Simulation summary

formula	symmetry	functional	result
CdPt2In	Pmm2, No. 25	DFT-HSE06	softest optical mode frequency at q = 0 (negative if unstable) 25.71 cm-1
CaTiSb2	R3m	DFT-r2SCAN	near-Fermi-level density of states (DOS, window half-width ≈ 0.2 eV) 0.388 states/eV per atom; Fermi velocity averaged over the Fermi surface 3.921 10⁵ m/s